Simulation summary

| Compound | Symmetry | Case | Method | Remark | ¹²¹Sb quadrupolar coupling constant CQ [MHz] | Site spin magnetisation (Voronoi-cell integration) [electrons] |
|---|---|---|---|---|---|---|
| diamond cubic Si | Fd-3m | Sb on Si's site next to Zn on Si's site, charge 0, spin 1/2, about Cs symmetry, nucleus: Sb with 3 Si at 2.54 Å and 1 Zn at 2.57 Å, part of the defect, 3.91 Å from the atom with the most spin | r2SCAN on HSE06 geometries | probably depends on the cell's size | 289 | 0.004 |
| β-Si3N4 | P63/m | Sb on N's site, charge -1, spin 1/2, on the N site with 3 Si at a mean 1.74 Å, about Cs symmetry, nucleus: Sb with 3 Si at 2.36 to 2.39 Å, part of the defect, 2.36 Å from the atom with the most spin | r2SCAN on HSE06 geometries | this charge is never the stable one | 373 | 0.004 |